Computed values

| formula | space group | functional | result |
|---|---|---|---|
| tetragonal ZrRhAuZn | I-4m2 | MACE-MPA-0 (machine-learned potential) | enthalpy of formation -0.56 eV per atom |
| cubic ordered Mg0.25Cd0.75Te | P-43m | MACE-MPA-0 (machine-learned potential) | V/N 36.3 Å³ per atom |